HSE06-D3(BJ)//r²SCAN+rVV10 predicts that MoCl5 adsorbed on a full inhibitor layer of CF3C2H4SH (bound by CF3C2H4SH + NH2* → C3H4SF3* + NH3; 3.4 per nm²), less one molecule per cell, on amorphous Si3N4 with 4.3 NH2 and 4.3 NH per nm² (1.16 nm² cell) (remark: not checked against measurements; one patch of a glass that a learned potential made; the reference layer relaxed to a lower form; the slab has a lower form) has a molecular E_ads, negative for exothermic adsorption of -1.16 eV.

rev-vdW-DF2//r²SCAN+rVV10 predicts that HfI4 adsorbed on a full inhibitor layer of bis(dimethylamino)dimethylsilane (bound by SiMe2(NMe2)2 + H* → SiC4H12N* + C2H7N; 2.1 per nm²) on amorphous SiO2 with 4.1 OH per nm² (1.45 nm² cell) (remark: not checked against measurements; one patch of a glass that a learned potential made; the slab has a lower form) has a molecular E_ads, negative for exothermic adsorption of -0.26 eV.

rev-vdW-DF2//r²SCAN+rVV10 gives diethyl sulfide adsorbed on clean W(110) (1.13 nm² cell) (remark: this method missed its lab check on desorption) a molecular E_ads, negative for exothermic adsorption of -2.16 eV.

HSE06-D3(BJ)//r²SCAN+rVV10 gives H2 adsorbed on a full inhibitor layer of chlorotrimethylsilane (bound by SiMe3Cl + H* → SiC3H9* + HCl; 2.7 per nm²) on amorphous Al2O3 with 7.2 OH/nm² (1.11 nm² cell) (remark: r2SCAN+rVV10 missed its lab check on layers' densities and losses; one patch of a glass that a learned potential made; the slab has a lower form) a molecular E_ads, negative for exothermic adsorption of -0.08 eV.